First-principles data

Task: estimate the transition-state theory on HSE06-D3(BJ)//r2SCAN+rVV10 result for the reaction [C4H12NSi]* + Mo(MeCp)(CO)2(NO) → [C4H12NSi]Mo(MeCp)(CO)(NO)* + CO (Mo(MeCp)(CO)2(NO) = dicarbonyl(methylcyclopentadienyl)(nitrosyl)molybdenum) at a full inhibitor layer of bis(dimethylamino)dimethylsilane (bound by SiMe2(NMe2)2 + H* → SiC4H12N* + C2H7N; 1.8 per nm²), less one molecule per cell, on amorphous Al2O3 surface bearing 7.2 OH groups per nm² (10 Pa gas pressure, 1.11 nm² cell) (remark: not checked against measurements; an unconfirmed saddle; one patch of a glass that a learned potential made; the slab has a lower form; with estimated vibrations).
Answer: log10(r_net / s⁻¹) per site at 150 °C, competing reactions neglected -16.2, log10(r_net / s⁻¹) per site at 250 °C, competing reactions neglected -13.6 and log10(r_net / s⁻¹) per site at 350 °C, competing reactions neglected -11.7